First-principles data

With PBEsol, we obtain for Fe8PtCo2 (C2/m, monoclinic) a calculated band gap of 0.00 eV.

With PBEsol, we obtain for WNb6TaC4 (P3m1, trigonal) a cell volume per atom of 13.6 Å³ per atom.

With evGW@r²SCAN, we obtain for C4H6N2Te2Ge (Pmmn, orthorhombic) (at 1 GPa) a calculated band gap of 5.39 eV.

Calculations on GaPd5Zr (P4/mmm, tetragonal) (uniaxially strained by -2% along [001]) with PBEsol (remark: doubtful) yield a strain energy E_s of 2.434 meV atom⁻¹.